Relaxed structures from a DFT study of Ga on P's site in GaP (F-43m)

They can include metastable forms, forms that only their symmetry keeps from distorting, and reference structures, such as a clean host or a free molecule. Many lattices were held, and may come from another functional. Learned potentials proposed many of the starting structures, and made any amorphous part.

A supercell with the defect (109 Ga and 107 P atoms, charge -1, net moment 1 μB), relaxed in HSE06:
216
Lattice="0 0 16.3558 0 16.3559 0 -16.3559 0 0" pbc="T T T"
Ga -5.433 -0.001 -0.001
Ga -13.631 2.728 0.011
Ga -8.178 2.725 -0.001
Ga -2.747 2.733 0.01
Ga -10.904 5.45 0
Ga -5.457 5.458 -0.001
Ga -0.004 5.453 0.004
Ga -13.627 8.177 -0.001
Ga -8.183 8.177 -0.001
Ga -2.725 8.184 0
Ga -16.352 10.915 0.001
Ga -10.903 10.904 0.001
Ga -5.451 10.903 0.005
Ga -13.642 13.614 0.019
Ga -8.17 13.631 0.001
Ga -10.907 16.351 0.005
P -4.08 12.269 1.329
P -14.993 1.37 1.382
P -9.541 1.362 1.364
P -4.126 1.406 1.374
P -12.263 4.093 1.368
P -6.835 4.109 1.36
P -1.366 4.091 1.365
P -14.992 6.816 1.364
P -9.542 6.813 1.361
P -4.09 6.818 1.362
P -12.245 9.52 1.362
P -6.821 9.535 1.36
P -1.361 9.546 1.361
P -14.958 12.223 1.384
P -9.538 12.268 1.362
Ga -1.398 14.935 1.41
P -12.271 14.99 1.367
P -6.806 14.995 1.36
Ga -8.17 -0.001 2.724
Ga -2.685 0.081 2.705
Ga -10.903 2.723 2.73
Ga -0.009 2.732 2.745
Ga -5.476 2.752 2.722
Ga -13.628 5.458 2.73
Ga -8.185 5.461 2.727
Ga -2.729 5.454 2.729
Ga -10.891 8.173 2.728
Ga -5.45 8.184 2.727
Ga 0 8.185 2.726
Ga -13.605 10.877 2.723
Ga -8.169 10.911 2.726
Ga -2.716 10.931 2.719
Ga -16.321 13.626 2.728
Ga -10.906 13.627 2.729
Ga -5.413 13.642 2.712
Ga -13.64 16.338 2.744
P -12.267 1.362 4.089
P -6.815 1.367 4.091
P -1.368 1.415 4.14
P -14.988 4.098 4.094
P -9.54 4.09 4.091
P -4.094 4.096 4.095
P -12.26 6.817 4.092
P -6.816 6.82 4.089
P -1.362 6.818 4.09
P -14.986 9.535 4.095
P -9.533 9.544 4.088
P -4.082 9.55 4.08
P -1.335 12.246 4.108
P -12.262 12.261 4.095
P -6.798 12.279 4.077
P -14.958 14.971 4.13
P -9.538 14.994 4.088
P -4.071 15.026 4.076
Ga -16.351 -0.001 5.44
Ga -2.727 8.184 5.449
Ga -5.445 10.911 5.445
Ga -8.168 13.63 5.445
Ga -2.714 13.637 5.422
Ga -5.445 16.349 5.446
Ga -10.902 -0.001 5.453
Ga -13.63 2.725 5.454
Ga -8.177 2.725 5.452
Ga -2.723 2.757 5.482
Ga -10.903 5.45 5.454
Ga -5.453 5.458 5.452
Ga 0.001 5.458 5.456
Ga -13.627 8.177 5.455
Ga -8.175 8.182 5.452
Ga -10.897 10.905 5.452
Ga -0.003 10.889 5.467
Ga -13.605 13.633 5.478
P -14.991 1.363 6.818
P -9.542 1.365 6.816
P -4.092 1.368 6.818
P -12.266 4.088 6.818
P -6.816 4.092 6.814
P -1.359 4.113 6.838
P -14.988 6.815 6.821
P -9.539 6.816 6.815
P -4.09 6.82 6.814
P -12.262 9.541 6.816
P -6.811 9.546 6.81
P -1.362 9.527 6.83
P -14.987 12.261 6.82
P -9.533 12.268 6.812
P -4.081 12.277 6.804
P -12.246 14.994 6.836
P -6.817 14.996 6.817
P -1.361 14.994 6.809
Ga -13.628 0.001 8.179
Ga -8.18 0 8.178
Ga -2.725 -0.001 8.171
Ga -16.354 2.726 8.179
Ga -10.905 2.725 8.181
Ga -5.455 2.726 8.177
Ga -13.629 5.449 8.181
Ga -8.178 5.452 8.178
Ga -2.729 5.463 8.185
Ga -10.903 8.178 8.178
Ga -5.453 8.182 8.174
Ga 0.001 8.172 8.185
Ga -13.627 10.902 8.18
Ga -8.175 10.904 8.174
Ga -2.727 10.908 8.171
Ga -10.892 13.628 8.184
Ga -5.449 13.63 8.171
Ga 0 13.63 8.171
P -12.267 1.364 9.546
P -6.82 1.366 9.54
P -1.364 1.363 9.54
P -14.991 4.087 9.546
P -9.542 4.09 9.542
P -4.094 4.092 9.539
P -12.266 6.814 9.542
P -6.816 6.816 9.539
P -1.362 6.812 9.543
P -14.988 9.537 9.542
P -9.54 9.541 9.539
P -4.091 9.542 9.535
P -12.261 12.265 9.54
P -6.816 12.268 9.535
P -1.363 12.267 9.538
P -14.993 14.992 9.54
P -9.542 14.995 9.543
P -4.09 14.994 9.538
Ga -10.905 0 10.907
Ga -5.457 0 10.898
Ga -13.633 2.722 10.91
Ga -8.182 2.725 10.906
Ga -2.731 2.726 10.899
Ga -10.906 5.45 10.906
Ga -5.456 5.451 10.904
Ga 0 5.454 10.902
Ga -13.629 8.176 10.907
Ga -8.179 8.178 10.903
Ga -2.729 8.171 10.891
Ga -10.904 10.902 10.905
Ga -5.454 10.904 10.897
Ga 0.001 10.902 10.9
Ga -13.629 13.627 10.9
Ga -8.185 13.628 10.894
Ga -2.729 13.627 10.903
Ga -0.004 16.352 10.905
P -1.36 9.517 12.242
P -6.836 14.995 12.246
P -14.999 1.359 12.272
P -9.545 1.363 12.27
P -4.095 1.366 12.259
P -12.269 4.086 12.27
P -6.819 4.089 12.266
P -1.371 4.1 12.256
P -14.991 6.81 12.268
P -9.543 6.814 12.266
P -4.094 6.817 12.262
P -12.267 9.539 12.268
P -6.817 9.541 12.263
P -14.99 12.265 12.262
P -9.542 12.265 12.265
P -4.095 12.261 12.26
P -12.266 14.989 12.266
P -1.367 14.99 12.266
Ga -8.178 0 13.631
Ga -10.911 2.721 13.634
Ga -5.455 2.725 13.63
Ga -0.011 2.739 13.617
Ga -13.633 5.447 13.633
Ga -8.183 5.449 13.63
Ga -2.731 5.458 13.628
Ga -16.354 8.177 13.629
Ga -10.906 8.176 13.63
Ga -5.456 8.178 13.628
Ga -13.631 10.903 13.632
Ga -8.179 10.904 13.63
Ga -2.725 10.872 13.598
Ga -10.904 13.627 13.633
Ga -5.476 13.634 13.604
Ga -0.013 13.612 13.63
Ga -13.636 16.344 13.634
Ga -2.747 16.344 13.627
P -1.372 12.213 14.942
P -12.275 1.357 14.999
P -6.814 1.361 14.994
P -1.392 1.39 14.968
P -14.998 4.085 14.996
P -9.545 4.085 14.992
P -4.096 4.099 14.988
P -12.267 6.81 14.992
P -6.822 6.816 14.989
P -1.364 6.816 14.992
P -14.992 9.538 14.993
P -9.543 9.54 14.99
P -4.094 9.536 14.986
P -12.269 12.268 14.995
P -6.817 12.264 14.988
P -15.002 14.978 14.997
P -9.541 14.992 14.994
P -4.126 14.976 14.952
Ga -16.343 0.068 16.305
Ga -2.693 13.639 16.284
